Calculations on orthorhombic Cu7 Rh2 (space group Fmmm) with DFT (r2SCAN) yield a ΔE_f of 0.0 eV/atom.